Crystal & System & Functional & Remark & Result \\
\hline
free-standing (100) film of 8 cation layers cut from body-centred tetragonal (P42/mnm) GaN & Miller indices referred to a 5.5 × 5.5 × 3.2 Å cell, clean surface & r2SCAN+rVV10 & not checked against measurements & mean bond length of N bound to 3 cations (at the surface) 1.85 Å; mean Bader charge of N bound to 3 cations (at the surface) -1.56 e; mean bond length of N bound to 4 cations (at the surface) 1.95 Å; mean Bader charge of N bound to 4 cations (at the surface) -1.61 e \\
free-standing wurtzite (P6_3mc) AlN(11$\bar{2}$0) slab with 10 cation layers & NH$_{3}$ coverage of 1 per 27 Å² on each side & r2SCAN+rVV10 & not checked against measurements & mean bond length of N bound to 3 cations (at the surface) 1.81 Å; mean Bader charge of N bound to 3 cations (at the surface) -2.32 e; mean bond length of NH bound to 3 cations (at the surface) 1.88 Å; mean Bader charge of NH bound to 3 cations (at the surface) -1.65 e; mean bond length of NH2 bound to 1 cation (at the surface) 1.83 Å; mean Bader charge of NH2 bound to 1 cation (at the surface) -0.79 e \\